Computed values

shorted metal-ferroelectric-metal structure of Pca2_1 Hf₀.₅Zr₀.₅O₂(001) with V(110) as top and bottom electrodes, 8 cation monolayers, no alloy disorder, single-domain state, abrupt contacts to bcc V strained onto the film, P defined relative to centrosymmetric cubic fluorite
functional: LDA on r2SCAN+rVV10 geometries
remark: not checked against measurements
out-of-plane electric field in the film (negative if it opposes the polarization): -2.3 MV/cm

polar Pca2₁ phase of ZrO₂ with 6.25 cat.% Gd and 6.25 cat.% Ta, stress-free, one Zr₂₈Gd₂Ta₂O₆₄ SQS, homogeneous ferroelectric reversal, oxygen shifting across the cation planes via the Pbcm phase
functional: HSE06 on r2SCAN+rVV10 geometries
remark: not checked against measurements
switching barrier: 156.7 meV per formula unit

amorphous Ga-Zn oxide (Ga:Zn = 1:5), Zn atom (neighbours O at 1.94, 1.96 and 1.98 Å; H at 1.72 and 1.82 Å; nearest metal Ga at 3.05 Å; 1.72 Å from the defect) at an O vacancy holding two H (charge +1; as two H on metals; the missing O was bonded to 2 Ga and 1 Zn; nearest metals Ga at 1.7 Å, Zn at 1.8 Å, Ga at 2.9 Å, Zn at 3.5 Å and Zn at 3.5 Å)
functional: LAK on r2SCAN geometries
remark: a learned potential made the glass; this form is never the stable one in HSE06
net s spin on the atom (in its PAW sphere): -0.016 electrons
net p spin on the atom (in its PAW sphere): -0.008 electrons
net d spin on the atom (in its PAW sphere): 0.101 electrons

L10 CdPt
functional: r2SCAN + Boltzmann transport with electron-phonon scattering
remark: this method missed its lab check on Hall coefficients for a constant mean free path; the functionals disagree on the Hall coefficient's sign
ordinary weak-field Hall coefficient at 295 K (negative if electron-like) (field along a): -0.684 ×10⁻¹⁰ m³/C
ordinary weak-field Hall coefficient at 295 K (negative if electron-like) (field along c): 1.55 ×10⁻¹⁰ m³/C
ordinary weak-field Hall coefficient at 295 K (negative if electron-like) (averaged over directions): 0.061 ×10⁻¹⁰ m³/C

GaAs (F-43m) with Be on 1.56% of the Ga sites (3.4×10²⁰ cm⁻³), periodic array of neutral dopants, at the undoped r2SCAN lattice, no spin-orbit coupling
functional: r²SCAN
remark: the same calculation in HSE06 missed its lab check
calculated change in the band gap on doping (between the host-like band edges): 0.011 eV

monoclinic HfO₂, substitutional indium impurity at the hafnium site, spin magnetic moments of 2 and 1 μB in charge states +1 and 0, respectively
functional: HSE
remark: the same atoms are lower as another defect; the host itself traps this carrier about as well
transition level above valence band (+1/0): 0.37 eV
transition level below conduction band (+1/0): 5.35 eV

(Sr, Ti)-codoped w-AlN with Sr on 8.33% and Ti on 8.33% of cation sites, zero stress, one Al₄₀Sr₄Ti₄N₄₈ special quasirandom structure (SQS), single-domain
functional: DFT-LDA
remark: the same calculation in r2SCAN+rVV10 missed its lab check
piezoelectric constant d33: 8.6 pm/V
piezoelectric constant d31: -3.4 pm/V
piezoelectric constant d15: -4.3 pm/V
piezoelectric constant d33,f of a clamped film (along c): 5.80 pm/V

rutile-type TiO₂ with 1 Al and 1 Ta substituted on the Ti sublattice per 8-formula-unit cell, lowest-energy arrangement considered, +2% biaxial epitaxial strain, (110) film, SG P1
functional: r2SCAN+rVV10
remark: not checked against measurements; for one orientation of the dopants
mean bond length of Ti: 1.961 Å
shortest bond of Ti: 1.828 Å
effective coordination number of Ti: 5.7
largest displacement of Ti from its ideal site: 0.18 Å
mean bond length of Al: 1.938 Å
shortest bond of Al: 1.898 Å